Calculated properties

La4SnSb2 in I-42d was studied in r2SCAN+rVV10, where its distance between the nearest lanthanum and antimony atoms equals 3.22 Å and its distance between the nearest lanthanum and tin atoms equals 3.23 Å.